Calculated properties

Task: estimate the r²SCAN, static, by perturbation theory result for MgHfSb<sub>2</sub>F<sub>12</sub> (P3).
Answer: static powder SHG coefficient 1.59 pm/V and largest static nonlinear optical coefficient d for parallel polarisations 2.18 pm/V

Q: What does r²SCAN, static, by perturbation theory give for BiMgSiF<sub>9</sub> (R3c)?
A: The static powder SHG coefficient is 0.69 pm/V and the largest static nonlinear optical coefficient d for parallel polarisations is 1.04 pm/V.

Q: What does r²SCAN, static, by perturbation theory give for GeNb<sub>3</sub>O<sub>3</sub>Br<sub>8</sub>F (P1)?
A: The static powder SHG coefficient is 209.48 pm/V and the largest static nonlinear optical coefficient d for parallel polarisations is 495.58 pm/V.